Compound  Symmetry  System  Method  Remark  Formation enthalpy [eV/atom]  observed
Ru₃Co₂Ni  P3m1  -  DFT-LDA  doubtful: it includes the strain energy of another functional's geometry  0.11  -
CrFeSi2  Fm-3m  -  MS-PBEl  doubtful: it includes the strain energy of another functional's geometry  -0.13  -
Nb₅RuGe₂  P-4m2  -  rev-vdW-DF2  doubtful: it includes the strain energy of another functional's geometry  -0.31  -
MgZnC₃  P2/c  2/2 SL  r2SCAN meta-GGA  -  0.26  -
Mo₂IrCo  P4/mmm  -  DFT (PBEsol)  -  -0.15  -
Pt₂B  P6₃/mmc  -  DFT (PBEsol)  -  -0.20  -
ordered Ta₀.₅Nb₀.₅SeS  Cm  1/1 SL  rMS-RPBEl  doubtful: it includes the strain energy of another functional's geometry  -0.80  -
ordered InAs₀.₅P₀.₅  P4/mmm  1/1 SL  RPA@r2SCAN  -  -0.06  -
InBiV₂O₈  P2/c  2/2 SL  MS0  doubtful: it includes the strain energy of another functional's geometry  -2.07  -
MgCd₂Al  Cmcm  -  DFT (PBEsol)  -  0.01  -
bismuth(III) oxide  P-3m1  -  DFT (PBEsol)  -  -1.23  Bi2O3 (monoclinic, P21/c): formation enthalpy = -574 kJ/mol (298 K)
TbYCuInC  Pmm2  2 + 2 superlattice  SevenNet-0 (machine-learned potential)  -  -0.28  -
ordered Hf₀.₅Ti₀.₅Pd₃  P4/mmm  1/1 SL  PET-OMat-S (machine-learned potential)  -  -0.76  -
Cu5Au5Sn2  P21  2 + 2 superlattice  DFT-LDA  doubtful: it includes the strain energy of another functional's geometry  -0.01  -
chalcopyrite magnesium silicon arsenide  -  -  HSE06 hybrid DFT  -  -0.41  -
copper aluminum ditelluride  I-42d  -  HSE06 hybrid DFT  -  -0.51  -
Ti₂TaVN₂  P4mm  -  DFT-LDA  doubtful: it includes the strain energy of another functional's geometry  -1.38  -
RbKCdO₂  I4mm  -  DFT (PBEsol)  -  -1.12  -
BaNiPdGa  P2₁/m  2/2 SL  SevenNet-0 (machine-learned potential)  -  -0.50  -
Yb₂PdPtSb₂  Pmn2₁  2/2 SL  SevenNet-l3i5 (machine-learned potential)  -  -0.94  -
CV₂  P-3m1  -  DFT (PBEsol)  -  -0.50  CV2 (phase not stated): formation enthalpy = -0.5096 eV/atom (298 K)
A15 Nb₃In  -  -  TM  doubtful: it includes the strain energy of another functional's geometry  -0.06  -
Zr₂TiSnS₂Se₆  Cm  1/1 SL  HSE06+D3(BJ)  -  -1.22  -
Y2InGaC2O2  P3m1  2 + 2 superlattice  DFT (PBEsol)  -  -1.29  -